Simulation summary

compound	system	theory	remark	¹⁷O quadrupolar coupling constant C_Q [MHz]
amorphous-phase InGaZnO4	O atom (bonded to 2 In and 2 Zn; 2.07 Å from the defect) at interstitial H (charge -1; as a hydroxyl; nearest metals Ga at 2.4 Å, Ga at 2.6 Å, Zn at 2.9 Å, In at 2.9 Å and Zn at 3.0 Å)	LAK on r2SCAN geometries	such values missed their lab check; a learned potential made the glass; it may ionize in a larger cell; metals trap two of the electrons, and in HSE06 such forms are almost never as stable as charge +1; includes a lasting rearrangement of the glass	2.04